crystal & space group & theory & elastic Debye temperature θ$_{D}$ [K] \\
\hline
cubic La$_{4}$AlFe$_{3}$O$_{12}$ & Im$\bar{3}$m & PET-OMat-S (machine-learned potential) & 540.7 \\
cubic TiFeCo$_{2}$ & Fm$\bar{3}$m & EAM (force field) & 394.3 \\